DFT results

r2SCAN predicts that As3 Fe5 Sb1 [Imm2] (+4.5% shear strain between [001] and [100]) has a magnetic moment of 1.46 μB/atom.
HSE06 gives Cu3 Fe3 Mn2 Pt4 [P2/m] a magnetic moment of 1.05 μB/atom.
HSE06 predicts that cubic perovskite AgNiF3 [Pm-3m] has a magnetic moment of 0.00 μB/atom.
r2SCAN+rVV10 predicts that Ag5 Ni1 Pt4 [Pmmm] has a magnetic moment of 0.10 μB/atom.
r2SCAN predicts that Ba1 Mn1 O4 Pb1 [I4mm] has a magnetic moment of 0.00 μB/atom.
HSE06 gives Fe1 Ir1 Ni1 Ta1 [Pmmm] a magnetic moment of 0.49 μB/atom.
LDA gives Co3 Cu5 Ti8 [P4mm] a magnetic moment of 0.04 μB/atom.
OFR2 predicts that Ag1 F6 Li1 V1 [P312] (on the lattice of NaLiVF6) has a magnetic moment of 0.11 μB/atom.